| Crystal | Space group | Case | Theory | Remark | Result |
|---|---|---|---|---|---|
| rhombohedral VMo₆ (0001) | R3̄m | 6.3 Å thick film | HSE06 | doubtful: it includes the strain energy of another functional's geometry | γ_surf 3.49 J/m² |
| β-CaB₂H₈ | P4₂/m | neutral Ca monovacancy (V_{Ca}), calculated in a cell of 44 atoms | HSE12 | - | theoretical widest band gap in the vicinity of the Fermi level 3.297 eV; theoretical energy gap between occupied and unoccupied states 2.250 eV; M_tot per cell 2 μB; highest spin magnetic moment among all atomic sites 0.193 μB |
| rhombohedral La₆NbO₁₂ | R3̄ | - | optB88-vdW | - | density of states N(E) averaged over approximately E_F ± 0.4 eV 0.807 states/eV per atom |
| tetragonal AgHg₂AlTe₄ | I4̄2m | - | M11 | - | theoretical bandgap energy 4.75 eV |